DFT-r2SCAN gives beta′-TaRu a modulus of rigidity of 79.9 GPa, an elastic modulus of 218 GPa, a Poisson's ratio of 0.37, a crystal density of 14.9 g/cm³, a K of 270 GPa and a universal anisotropy of 0.19. Experiment gives it a Young's modulus of 250 GPa (L1_0) and a density of 14.83 g/cm³ (L1_0). DFT-r2SCAN gives L21 ScCu2Ga a modulus of rigidity of 45.9 GPa, an elastic modulus of 122 GPa, a Poisson's ratio of 0.33, a crystal density of 6.97 g/cm³, a K of 119 GPa and a universal anisotropy of 1.3. DFT-r2SCAN predicts that Ca3ZnIn2 (#65) has a modulus of rigidity of 19.9 GPa, an elastic modulus of 50.6 GPa, a Poisson's ratio of 0.27, a crystal density of 4.25 g/cm³, a K of 37.3 GPa and a universal anisotropy of 5.0. DFT-r2SCAN predicts that Mn5B6 (#65) has a modulus of rigidity of 190 GPa, an elastic modulus of 453 GPa, a Poisson's ratio of 0.19, a crystal density of 6.24 g/cm³, a K of 244 GPa and a universal anisotropy of 0.10. r2SCAN+rVV10 gives YCuMnTe3 (Cmcm) a modulus of rigidity of 13.4 GPa, an elastic modulus of 34.0 GPa, a Poisson's ratio of 0.27, a crystal density of 5.79 g/cm³, a K of 21.7 GPa and a universal anisotropy of 6.2. DFT-r2SCAN predicts that V3AuN (#221) has a modulus of rigidity of 120 GPa, an elastic modulus of 298 GPa, a Poisson's ratio of 0.24, a crystal density of 9.48 g/cm³, a K of 191 GPa and a universal anisotropy of 0.01. r2SCAN+rVV10 gives AuBi3 (P21/m) a modulus of rigidity of 13.7 GPa, an elastic modulus of 37.7 GPa, a Poisson's ratio of 0.38, a crystal density of 12 g/cm³, a K of 51.0 GPa and a universal anisotropy of 1.9. DFT-r2SCAN predicts that Zr3SnO8 (#215) has a modulus of rigidity of 44.9 GPa, an elastic modulus of 126 GPa, a Poisson's ratio of 0.41, a crystal density of 6.41 g/cm³, a K of 224 GPa and a universal anisotropy of 2.2. r2SCAN+U+rVV10 predicts that Ni(NH3)2C2O4 (#15) has a modulus of rigidity of 7.4 GPa, an elastic modulus of 20.5 GPa, a Poisson's ratio of 0.38, a crystal density of 2.03 g/cm³, a K of 26.9 GPa and a universal anisotropy of 5.9. DFT-r2SCAN predicts that Ti6PtSb (#200) has a modulus of rigidity of 73.1 GPa, an elastic modulus of 187 GPa, a Poisson's ratio of 0.28, a crystal density of 7.52 g/cm³, a K of 142 GPa and a universal anisotropy of 0.06. r2SCAN+rVV10 gives Sr2NiCu (#194) a modulus of rigidity of 11.6 GPa, an elastic modulus of 30.5 GPa, a Poisson's ratio of 0.32, a crystal density of 4.21 g/cm³, a K of 26.1 GPa and a universal anisotropy of 2.5. DFT-r2SCAN predicts that Rh5Zn4In (#123) has a modulus of rigidity of 83.9 GPa, an elastic modulus of 220 GPa, a Poisson's ratio of 0.31, a crystal density of 10.6 g/cm³, a K of 191 GPa and a universal anisotropy of 0.46.